Crystal & Space group & Case & Functional & Remark & Result \\
\hline
amorphous HfO₂ surface with an OH density of 6.7 nm⁻² & - & reaction [C2H3O2]* + Hf(OtBu)4 → OtBu* + [C2H3O2]Hf(OtBu)3* (Hf(OtBu)4 = tetrakis(tert-butoxo)hafnium) at a full inhibitor layer of acetic acid (bound by AcOH + OH* → C2H3O2* + H2O; 6.7 per nm²), cell footprint 1.19 nm², gas pressure set to 10 Pa & transition-state theory on ωB97M-V//r2SCAN+rVV10 & not checked against measurements; from a constrained structure, not a true saddle; one patch of a glass that a learned potential made; other bonds change too; with estimated vibrations & log10 of the reverse rate constant in s⁻¹ at 250 °C 13.0 \\
SiH₂ on beta-Si₃N₄ (0001) having 6.0 NH₂/nm² plus 6.0 NH/nm² & - & coverage 0.67 × 10¹⁴ cm⁻², molecular state & RPBE-D3//r2SCAN+rVV10 & not checked against measurements & adsorption energy, negative when adsorption is favourable -1.71 eV \\
C₂H₄ on fluorinated β-phase Ga₂O₃(010) with terminal and bridging F densities of 2.9 and 8.7 nm⁻² & - & coverage 0.73 × 10¹⁴ cm⁻², molecular state & ωB97M-V//r2SCAN+rVV10 & not checked against measurements; the surface is metastable, as it has a lower form; a bond of the surface opens & adsorption energy, negative when adsorption is favourable -0.78 eV \\
SiI adsorbed on Si-terminated ZrSi2(021) (axes c < a < b) & - & - & RPBE//rev-vdW-DF2 & the same calculation in rev-vdW-DF2 missed its lab check; some starts fell apart, so it may be short-lived & formation energy (gas-phase references: SiH₄, HI, H₂) -1.35 eV \\
Ru(0001) (clean surface) & - & reaction CH3O3S* + H2 → MeSO3H + H* at a full inhibitor layer of methanesulfonic acid (bound by MeSO3H → CH3SO3* + ½ H2; 5.7 per nm²), cell footprint 1.57 nm², gas pressure set to 10 Pa & transition-state theory on r2SCAN+rVV10 & this method missed its lab check on layers' densities and losses; the reference surface relaxed to a lower form & activation energy from the local Arrhenius slope for gaseous product desorption at 250 °C 1.35 eV; log₁₀ of the Arrhenius prefactor for desorption of the gaseous reaction product, in s⁻¹, at 250 °C 18.7; log10 of the desorption rate constant of the gaseous product in s⁻¹ at 250 °C 5.7 \\
hydroxylated hexagonal La2O3(0001), with 10.0 OH per nm² & - & N atom (in C6H16HfN2; bonded to 2 C and Hf; one of 2 alike) of the adsorbed product of the step O-H* + O-Hf(NEtMe)3* → (O)2Hf(NEtMe)2* + HNEtMe (earlier: Hf(NEtMe)4 binds at O-H and loses NEtMe as HNEtMe), coverage 0.83 per nm² & HSE06 ΔSCF on r2SCAN+rVV10 geometries & not checked against measurements; one of several forms of this termination; the surface is metastable, as it has a lower form; the product may have lower forms; a little less sure, as it converged slowly & E_B(N 1s) − E_B(N 1s of N bonded to 2 C and one Hf in gaseous TEMAH) -1.81 eV \\
gas-phase dissociative electron attachment e⁻ + CH2=NH → CH2 + NH⁻ & - & parent molecule: methanimine & PBE0-D3(BJ)//ωB97X-D3(BJ) & not checked against measurements & thermodynamic energy threshold E_thr at 0 K 6.31 eV \\
OH-terminated amorphous InGaZnO₄ (6.9 OH nm⁻²) & - & Si atom (bonded to 4 F, and to O of the surface) of intact adsorbed SiF4, coverage 0.86 × 10¹⁴ cm⁻² & HSE06 ΔSCF on r2SCAN+rVV10 geometries & its lab check passed, but had no case like this; one small patch, and a learned potential made the glass; the surface is metastable, as it has a lower form; a bond of the surface opens & Si 2p3/2 XPS peak position on a binding-energy scale zeroed at the adsorbate-free surface's vacuum level and calibrated with one measured line 108.73 eV \\
molybdenum & Im3̄m & triaxial tension, σ_1 = σ_2 = σ_3 & r2SCAN & - & mean stress σ_m in hydrostatic tension at 0.8% mean normal strain 6.17 GPa; mean stress σ_m in hydrostatic tension at 2% mean normal strain 14.2 GPa; mean stress σ_m in hydrostatic tension at 4% mean normal strain 24.9 GPa \\
Hf₀.₅Zr₀.₅O₂:Ce (Pca2₁, Ce on 6.25% of cation sites) & - & biaxially strained (+1%) (111) film, single Hf₁₅Zr₁₅Ce₂O₆₄ SQS, coherent polarization reversal by exchange of the polar and nonpolar spacer layers & r2SCAN & not checked against measurements & relative energy of the reversed state (initial state = 0, dopants not redistributed) 0.0 meV per formula unit; P_s = ΔP/2 along the c axis 47.0 μC/cm2 \\
amorphous indium gallium zinc oxide with an atomic ratio of In:Ga:Zn = 1:3:2 & - & O atom (bonded to 1 In, 1 Ga and 2 Zn; 3.36 Å from the defect) at an O vacancy holding one H (charge -1; as H on metal; the missing O was bonded to 1 In and 2 Ga; nearest metals Ga at 1.8 Å, Ga at 2.0 Å, Ga at 2.8 Å, In at 3.0 Å and Zn at 3.3 Å) & LAK on r2SCAN geometries & such values missed their lab check; a learned potential made the glass; metals trap two of the electrons, and in HSE06 such forms are almost never as stable as charge +1; includes a lasting rearrangement of the glass & ¹⁷O QCC (C_Q) -2.15 MHz \\
the reaction SiH3F* → SiH2F* + H* on Si-terminated C54-TiSi2(111) & - & - & r2SCAN+rVV10//rev-vdW-DF2 & not checked against measurements & ΔE_r (each adsorbed species calculated separately) -0.28 eV \\